Computed values

When atomic N adsorbed on α-quartz SiO2(0001) with 9.7 geminal silanols per nm² (coverage 0.70 per nm², reacted: NOH (with OH from the surface, on Si)) is calculated with ωB97M-V//r2SCAN+rVV10 (remark: the same calculation in r2SCAN+rVV10 missed its lab check; other products may be lower), the reactive adsorption energy from the gas (negative if exothermic) is -0.80 eV.
We ran RPBE-D3//r2SCAN+rVV10 on NO/Si(100)-(2×1)-F (one F bonded to each dimer atom) (coverage 0.85 per nm², reacted: its N on 2 Si, its O on 1 Si, inserted into a surface bond, and in the surface 2 Si-Si bonds opened) (remark: not checked against measurements; other products may be lower) and found that its reactive adsorption energy from the gas (negative if exothermic) is -1.41 eV.